First-principles data

At the HSE06 level, a (110)-oriented surface of NbRh4Al5 (space group P4/mmm, #123) (8.3-Å-thick slab) shows a calculated energy band gap of 0.0 eV.

At the r²SCAN level, HfZrNb2Si2 (space group I4mm, #107) shows a DOS within ~0.2 eV of EF of 0.448 states/eV per atom.

According to r²SCAN, the (010) surface of LiSeAsS (space group Cm) (13.2 Å film) has an ionization potential (IP) of 5.4 eV.

According to MS-PBEl, BiSbSe4 (space group P-1, #2) has an effective mass of electrons of 0.19 m_0.

At the vdW-DF-C09 level, Zn substituting for Cu in Sc3Cu3SiGe2 (space group P31m) (1 in 9) (remark: doubtful: it includes the strain energy of another functional's geometry) shows a substitution energy of 0.1 eV.

According to HSE06, a (010)-oriented surface of FeRhS4 (space group P21/c, #14) (5.5-Å-thick slab) (remark: doubtful: it includes the strain energy of another functional's geometry) has a γ_surf of 0.6 J/m2.

At the MACE-MPA-0 (machine-learned potential) level, neutral antisite Sb on the P sublattice (SbP) in Al4PAsSb2 (space group R3m, #160) (32-atom supercell, elemental reference states) shows a formation energy of 0.6 eV.

At the HSE06 level, the (001) surface of FeNi2 (space group Cmcm) (5.2 Å film) (remark: doubtful: the cells may be in different spin or electronic states, so their differences needn't come from the stated change) shows a work function φ of 4.4 eV.